[LAK on r2SCAN geometries] am-InGaZnO4, H atom (of a hydroxyl; nearest O at 1.000 and 1.61 Å; its O has Ga at 1.96 Å (which has 5 O), Zn at 2.07 Å (5 O), In at 2.55 Å (5 O)) at interstitial H (charge -1; as a hydroxyl; nearest metals Ga at 2.6 Å, Zn at 2.6 Å, Zn at 2.8 Å, In at 2.9 Å and In at 3.1 Å) (remark: such values missed their lab check, which had only other elements; a learned potential made the glass; metals trap two of the electrons, and in HSE06 such forms are almost never as stable as charge +1): ²H NMR quadrupolar coupling parameter C_Q = 0.186 MHz, asymmetry parameter of the nuclear quadrupole interaction = 0.02
[r2SCAN+rVV10] α-cristobalite SiO2(101) with 4.9 single silanols per nm², reaction O-AlMe2* + N2O → O-AlMe(OMe)* + N2 (oxidant's insertion; following O-H* + AlMe3 → O-AlMe2* + CH4; the grafted Al is bonded to one O and one OH of the surface), 1.63 nm² cell: d(Al-O) of the new bond, product = 1.74 Å, d(C-O) of the new bond, product = 1.42 Å